InTe (indium monotelluride) [#187]; r2SCAN and r2SCAN+rVV10; ordinary refractive index: 2.960; refractive index for polarisation parallel to the c-axis: 2.851
Na2LiBe2F7 [#113]; r²SCAN; ordinary refractive index: 1.335; refractive index for polarisation parallel to the c-axis: 1.332
Zn2(BO3)(OH) [P21]; r²SCAN; RI for light linearly polarised in the direction θ = 50° (from z), φ = 180° (from x): 1.574; refractive index for light polarized along the b axis: 1.682; RI for light linearly polarised in the direction θ = 40° (from z), φ = 0° (from x): 1.687
Zn2GeSiN4 [P21]; r²SCAN; RI for light linearly polarised in the direction θ = 66° (from z), φ = 0° (from x): 2.248; RI for light linearly polarised in the direction θ = 24° (from z), φ = 180° (from x): 2.262; refractive index for light polarized along the b axis: 2.274
ZnGaAlF6 [#149]; r²SCAN; ordinary refractive index: 1.539; refractive index for polarisation parallel to the c-axis: 1.547
GeSe2 [Fdd2]; r²SCAN; na: 2.524; refractive index for light polarized along the b axis: 2.539; refractive index for polarisation parallel to the c-axis: 2.346 [experiment: GeSe2 (phase not stated): refractive index 2.83 (at 589 nm, middle principal value), refractive index 2.65 (at 589 nm, least principal value)]
BaSF6 [#5]; r²SCAN; refractive index for light polarized along the b axis: 1.511; RI for light linearly polarised in the direction θ = 43° (from z), φ = 180° (from x): 1.535; RI for light linearly polarised in the direction θ = 47° (from z), φ = 0° (from x): 1.623
BaAg2GeS4 [#23]; r²SCAN; na: 2.509; refractive index for light polarized along the b axis: 2.445; refractive index for polarisation parallel to the c-axis: 2.322
huntite-type dysprosium aluminum borate; r²SCAN; ordinary refractive index: 1.780; refractive index for polarisation parallel to the c-axis: 1.707
In5P3S3 [#25]; r²SCAN; na: 2.720; refractive index for light polarized along the b axis: 2.664; refractive index for polarisation parallel to the c-axis: 2.678
V2WO8 [#8]; r²SCAN; RI for light linearly polarised in the direction θ = 4° (from z), φ = 180° (from x): 1.988; refractive index for light polarized along the b axis: 2.422; RI for light linearly polarised in the direction θ = 86° (from z), φ = 0° (from x): 2.512
Al9Si2O16(BO3) [#8]; r²SCAN; RI for light linearly polarised in the direction θ = 50° (from z), φ = 180° (from x): 1.623; RI for light linearly polarised in the direction θ = 40° (from z), φ = 0° (from x): 1.639; refractive index for light polarized along the b axis: 1.649
Mg2ZrSnO6 [#146]; r²SCAN; ordinary refractive index: 1.967; refractive index for polarisation parallel to the c-axis: 1.945
NaTlF4 [P3121]; r²SCAN; ordinary refractive index: 1.620; refractive index for polarisation parallel to the c-axis: 1.612
Ag2ZnSiO4 [#82]; r²SCAN; ordinary refractive index: 2.035; refractive index for polarisation parallel to the c-axis: 1.993
SrTaO2N (strontium tantalum oxynitride) [#46]; r²SCAN; na: 2.934; refractive index for light polarized along the b axis: 2.533; refractive index for polarisation parallel to the c-axis: 2.303